When substitutional Cu on the Hg site (CuHg) (site 3 of 5) in triclinic CdHg5Te6 in P1, #1 (1 in 10) is calculated with HSE06 hybrid DFT, the computed gap between filled and empty levels is 0.000 eV.
We ran SOGGA on the neutral O vacancy (VO) (next to 3 In and 1 Mg) in rhombohedral ordered Mg0.5Cd0.5In2O4 in R3m, #160 (28-atom cell) and found that its computed gap between filled and empty levels is 0.000 eV.
We ran rVV10 on substitutional P on the Te site (PTe) (site 4 of 4) in orthorhombic TiGeTe4 in Cmc2_1, #36 (1 in 24) and found that its computed gap between filled and empty levels is 0.000 eV.
We ran revM06 on a neutral H interstitial defect (H_{i}) in rhombohedral In6ReO12 in R-3, #148 (38-atom cell) and found that its computed gap between filled and empty levels is 3.687 eV, its net spin moment of the cell is 3 μB and its largest spin moment on one atom is 1.870 μB.
We ran HSE06 hybrid DFT on substitutional Li on the Si site (LiSi) (site 4 of 8) in 24R-carborundum in R3m, #160 (12.5% Li) (remark: doubtful: the moment doesn't fit the electron count, so bands are partly filled on this k-mesh) and found that its computed gap between filled and empty levels is 0.000 eV, its net spin moment of the cell is 0.722 μB and its largest spin moment on one atom is 0.350 μB.
We ran r2SCAN meta-GGA on substitutional Cl on the S site (ClS) (site 7 of 7) in monoclinic Mg3Pb5S7Se in Cm, #8 (1 in 21) and found that its computed gap between filled and empty levels is 0.000 eV.
We ran HSE06 hybrid DFT on substitutional Se on the Te site (SeTe) (site 3 of 8) in monoclinic ordered Cd0.125Hg0.875Te in Cm, #8 (1 in 24) and found that its computed gap between filled and empty levels is 0.044 eV.
We ran HLE17 on Cl substituting for Ge in B20 RuGe in P213 (25% Cl) and found that its computed gap between filled and empty levels is 0.000 eV.